DFT results

Crystal	Space group	System	Functional	Result
AuSbS2	No. 99	uniaxial strain ∥ [110]: +1.2%	PBE+D3(BJ)	density of states within about 0.2 eV of the Fermi level 0.230 states/eV per atom; mean Fermi velocity 10.48 10⁵ m/s; energy relative to the unstrained cell 1.233 meV/atom; uniaxial stress, positive in tension 1.540 GPa
GaBi	No. 166	-	r²SCAN	density of states within about 0.2 eV of the Fermi level 0.533 states/eV per atom